Computed values

Task: estimate the r2SCAN meta-GGA result for Li2MgSiS4 in Pnma (anion: S).
Answer: hydrolysis energy (forming H2S) -1.04 eV per H₂O

Q: What does r2SCAN meta-GGA give for anticotunnite Li2S (anion: S, start: crystal) (remark: the crystal is unstable)?
A: The hydrolysis energy (forming H2S) is -0.14 eV per H₂O.